Simulation summary

[r2SCAN+rVV10//rev-vdW-DF2] BF adsorbed on Mo(110) precovered with 23.2 B per nm², 1.12 nm² cell (remark: the same calculation in rev-vdW-DF2 missed its lab check on clean surfaces): E_f [BH3(g)/HF(g)/H2(g) reference] = -3.10 eV, E_ads − E_ads(clean surface), positive if weaker = -0.36 eV
[r2SCAN+rVV10//rev-vdW-DF2] CH2C(O)CHC(CH2)O adsorbed on the Ru(10-15) surface (remark: the same calculation in rev-vdW-DF2 missed its lab check): E_f [CH4(g)/H2O(g)/H2(g) reference] = 3.55 eV
[RPBE//rev-vdW-DF2] NH2NH adsorbed on Rh(111) precovered with 2.0 CH2CHCH2 per nm², 1.01 nm² cell (remark: the same calculation in rev-vdW-DF2 missed its lab check on clean surfaces): reaction energy of formation from gaseous NH3 and gaseous H2 = 1.81 eV, E_ads − E_ads(clean surface), positive if weaker = 0.31 eV
[RPBE//rev-vdW-DF2] adsorbed CH3N(C)CH2CH2N(C)CH2 on Al/Co-terminated CoAl(110) (remark: the same calculation in rev-vdW-DF2 missed its lab check): E_f [CH4(g)/NH3(g)/H2(g) reference] = 8.89 eV
[optB88-vdW//rev-vdW-DF2] SiClI2* on Si-terminated TiSi2(021) (C49 phase, cell with a < c < b) (remark: the same calculation in rev-vdW-DF2 missed its lab check; the surface itself rearranges; an adsorbate has partly split): E_f (vs. HCl(g), SiH4(g), HI(g), H2(g)) = -3.45 eV
[RPBE//rev-vdW-DF2] CH3N(CH2)CH2CHN(CH3)CH3 adsorbed on Co/Si-terminated CoSi(100) (remark: the same calculation in rev-vdW-DF2 missed its lab check): E_f [CH4(g)/NH3(g)/H2(g) reference] = 7.88 eV
[r²SCAN] N on O's site in amorphous In-Ga oxide (In:Ga = 2:1), at an O site originally bonded to In at 2.08 Å, In at 2.14 Å, In at 2.15 Å, In at 2.40 Å, Fermi level at the conduction band minimum, against ½N2 and ½O2 (remark: a learned potential made the glass; not checked against measurements, and a related check on crystals missed; one site in one model): formation energy of the defect in the +1 charge state = 5.88 eV, formation energy of the defect in the -1 charge state = 4.44 eV
[HSE] amorphous In2O3 containing one interstitial O2 molecule, relative to O2 gas with E_F at the conduction band minimum, for a void-adjacent site whose q = 0 configuration is triplet O2 with neither O metal-bound (remark: a learned potential made the glass; not checked against measurements, and a related check on crystals missed; without dispersion; one site in one model; includes a lasting rearrangement of the glass): formation energy of the defect in the -2 charge state = 1.34 eV
[r2SCAN+rVV10//rev-vdW-DF2] dmap adsorbed on Al-terminated θ-CuAl2(001), dmap: 1-dimethylamino-2-propoxide (remark: the same calculation in rev-vdW-DF2 missed its lab check): E_f (vs. CH4(g), H2O(g), NH3(g), H2(g)) = 2.34 eV
[RPBE//rev-vdW-DF2] NH2* on F-precovered Ir(111), 13.6 F nm⁻², supercell area of 1.03 nm² (remark: the same calculation in rev-vdW-DF2 missed its lab check on clean surfaces): reaction energy of formation from gaseous NH3 and gaseous H2 = -0.40 eV, E_ads − E_ads(clean surface), positive if weaker = -0.48 eV
[r²SCAN] H interstitial near the amorphous Al2O3/amorphous InGaZn4O7 interface, distance to interface 1 = 3.9 Å, in a-Al2O3, CN(O) = 1 at q = +1, CN(Al) = 2 at q = -1, E_F - E_VBM(a-InGaZn4O7) = 0, μ referenced to H2 molecules (remark: one site in one model; not checked against measurements): formation energy, charge state +1 = -2.02 eV, formation energy, charge state 0 = 2.42 eV, formation energy, charge state -1 = 3.40 eV
[optB88-vdW//rev-vdW-DF2] atomic P adsorbed on Ni/Si-terminated NiSi(111) (remark: the same calculation in rev-vdW-DF2 missed its lab check): reaction energy of formation from gaseous PH3 and gaseous H2 = -1.15 eV
[HSE06 (relaxed in HSE06)] O interstitial in amorphous In-Zn-O (In:Zn = 1:2), at a site where it rests at charge 0 as a peroxide ion, with O bonded to In at 2.18 Å, In at 2.23 Å, In at 2.32 Å, and O bonded to Zn at 2.02 Å, Zn at 2.05 Å, Zn at 2.27 Å, Fermi level at the conduction band minimum, against ½O2 (remark: a learned potential made the glass; not checked against measurements, and a related check on crystals missed; one site in one model): formation energy of the defect in the -2 charge state = -0.43 eV
[rev-vdW-DF2] ring species cyclo[C(CH2CH3)(SiCl)CHCHCHCH] adsorbed on Si-terminated IrSi(011), axes ordered b < a < c (remark: this method missed its lab check): E_f (vs. CH4(g), SiH4(g), HCl(g), H2(g)) = 3.73 eV
[HISS] F at an interstitial site in amorphous In-Ga-Zn oxide (In:Ga:Zn = 1:4:1 at. ratio), site of a twofold-coordinated fluoride anion at charge -1, F–Ga and F–In distances of 1.91 and 2.20 Å respectively, Fermi energy at the conduction band edge, with respect to ½F2 (remark: a learned potential made the glass; not checked against measurements; one site in one model): formation energy of the defect in the -1 charge state = -3.43 eV
[optB88-vdW//rev-vdW-DF2] Ru(PF3)2 adsorbed at the Ru/Si-terminated (110) face of CsCl-type RuSi (remark: the same calculation in rev-vdW-DF2 missed its lab check): energy of formation from Ru(s), HF(g), PH3(g) and H2(g) = -4.85 eV
[r²SCAN] amorphous indium gallium oxide (3:1 In:Ga) with one O replaced by N, O site with Ga–O = 2.01 Å and In–O = 2.07, 2.08, 2.28 Å before defect formation, E_F = E_CBM, chemical potentials from ½N2 and ½O2 (remark: a learned potential made the glass; not checked against measurements, and a related check on crystals missed; a single hole may be bound too weakly; one site in one model): formation energy of the defect in the 0 charge state = 4.83 eV
[r2SCAN+rVV10//rev-vdW-DF2] adsorbed OH on Si-terminated CoSi2(111) (remark: the same calculation in rev-vdW-DF2 missed its lab check): reaction energy of formation from gaseous H2O and gaseous H2 = -0.83 eV
[RPBE//rev-vdW-DF2] c-[C(CH2CH3)(SiH2)CHCHCHCH] adsorbed on NiSi2(111) with Si termination (remark: the same calculation in rev-vdW-DF2 missed its lab check): E_f [CH4(g)/SiH4(g)/H2(g) reference] = 8.34 eV
[optB88-vdW//rev-vdW-DF2] Ti(N(CH3)2)Cl adsorbed on N/Ti-terminated TiN(100) (remark: the same calculation in rev-vdW-DF2 missed its lab check): formation energy w.r.t. Ti(s) + CH4(g) + NH3(g) + HCl(g) + H2(g) = -1.37 eV
[HSE] H at an interstitial site in amorphous In-Ga-Zn oxide (In:Ga:Zn = 1:3:2 at. ratio), mean over 4 sites with 2 Zn around the site, Fermi level at the conduction band minimum, against ½H2 (remark: a learned potential made the glass; not checked against measurements): defect formation energy ΔE_f(q = -1) with q = -1 limited to hydride geometries = 0.90 eV
[r2SCAN+rVV10//rev-vdW-DF2] adsorbed Co(CH3CH(CH2)NC(CH3)NCH(CH3)CH3) on Co(0001) (remark: the same calculation in rev-vdW-DF2 missed its lab check; its magnetic state may differ from rev-vdW-DF2's): energy of formation from Co(s), CH4(g), NH3(g) and H2(g) = 7.29 eV
[HSE] F interstitial in amorphous Ga-Zn-O (Ga:Zn = 1:2), fluoride bridging three Zn atoms when the charge is -1, Zn–F bonds 1.98 Å, 2.09 Å and 2.13 Å long, E_F at the conduction band bottom, F chemical potential taken from ½F2 (remark: a learned potential made the glass; not checked against measurements; one site in one model; includes a lasting rearrangement of the glass): formation energy of the defect in the -1 charge state = -3.57 eV
[RPBE//rev-vdW-DF2] adsorbed BOC(CH3)(CHC(CH3)(O)) on Ni(111) (remark: the same calculation in rev-vdW-DF2 missed its lab check; some starts fell apart, so it may be short-lived): E_f (vs. BH3(g), H2O(g), CH4(g), H2(g)) = 5.48 eV